formula & symmetry & case & functional & mean NN distance [Å] & z$_{max}$ − z$_{min}$ of the slab's atomic positions [Å] & shortest nearest-neighbor distance [Å] \\
\hline
MnAu$_{2}$(001) surface & I4/mmm & 17.2 Å film & PBEsol & 2.735 & 15.75 & 2.728 \\
zinc-blende CdS(110) surface & - & 6.2 Å film & PBEsol & 2.466 & 4.393 & 2.443 \\